Task: estimate the SevenNet-0 (machine-learned potential) result for Ge6STe5 (P1, no. 1) ((001)-plane biaxial strain: +0.5%).
Answer: volume 28.2 Å³/atom

Q: What does revPBE+SOC give for a free-standing 2D crystal of Zn2PBr (-1.5% uniaxial strain along the shortest lattice vector) (remark: doubtful)?
A: The ionization potential is 4.00 eV.

Task: estimate the AM05 result for Ni7Al2Ge2 (P-6m2).
Answer: average DOS within approximately ±0.4 eV of the Fermi level 0.513 states/eV per atom

Q: What does DFT-PBEsol give for the cerium strontium lead oxide Ce2SrPbO6 (R3, no. 146) ((11-20)-plane biaxial strain: -1%)?
A: The volume is 15.9 Å³/atom.